a collision-limit estimate on r²SCAN-D4//PBE0-D3(BJ) predicts that the gas-phase reaction [Zr(vinyl)4]2 → 2 Zr(vinyl)4 (remark: not checked against measurements; at the collision or kT/h limit) has an upper bound on log10(k∞/s⁻¹) at 200 °C of 13.0.
a collision-limit estimate on ωB97M-V//PBE0-D3(BJ) gives the gas-phase reaction Ir(thd)(chd) → Ir(chd) + thd (chd: 1,3-cyclohexadiene, thd: 2,2,6,6-tetramethyl-3,5-heptanedionato) (remark: not checked against measurements) an upper bound on log10(k∞/s⁻¹) at 200 °C of -34.3, an upper bound on log10(k∞/s⁻¹) at 300 °C of -24.4 and an upper bound on log10(k∞/s⁻¹) at 400 °C of -17.5.
a collision-limit estimate on r²SCAN-D4//PBE0-D3(BJ) predicts that the gas-phase reaction LaHCl2 → LaCl2 + H (remark: not checked against measurements) has an upper bound on log10(k∞/s⁻¹) at 200 °C of -15.2, an upper bound on log10(k∞/s⁻¹) at 300 °C of -9.8 and an upper bound on log10(k∞/s⁻¹) at 400 °C of -6.0.
a collision-limit estimate on ωB97M-V//PBE0-D3(BJ) predicts that the gas-phase reaction ReBr → Re + Br (remark: not checked against measurements; a ground state's spin is unsure) has an upper bound on log10(k∞/s⁻¹) at 200 °C of -11.3, an upper bound on log10(k∞/s⁻¹) at 300 °C of -6.9 and an upper bound on log10(k∞/s⁻¹) at 400 °C of -3.7.